DFT results

C5H9NO (P21/c) by r2SCAN+rVV10 → N NQCC (absolute value) 3.99 MHz, highest N NQR frequency 3.12 MHz
triclinic BaC2CuO6 (P-1) by r2SCAN+U → Cu NQCC (absolute value) 69.3 MHz, highest Cu NQR frequency 34.7 MHz, main component Vzz of the EFG tensor at C 2.94 ×10²¹ V/m², ηQ(C) 0.31